Calculated properties

With r²SCAN+rVV10, we obtain for Na3Ag2Br5 (I4/mmm) an electron mass m* in the basal (ab) plane of 0.28 m_0 and a me* along c of 0.36 m_0.

Calculations on Na2ThGeSe4 (No. 10) with r²SCAN+rVV10 yield an electron m* at 2° relative to [101] of 0.64 m_0, an electron effective mass along the b axis of 0.68 m_0 and an electron m* at 2° relative to [10−1] of 7.1 m_0.

Calculations on Rb2TiSe3 (P-1) with r²SCAN+rVV10 yield an electron mass 2° off the a-axis of 3.4 m_0 and an electron m* at 3° relative to [01−1] of 44 m_0.

With r²SCAN+rVV10, we obtain for SrAg2SnSeS3 (No. 1) an electron effective mass along [101] of 0.21 m_0, an electron effective mass along [011] of 0.32 m_0 and an electron effective mass along [110] of 0.45 m_0.